Simulation summary

Calculations on triclinic BiTaO4 with r2SCAN meta-GGA yield a total magnetic moment per atom of 0.00 μB/atom.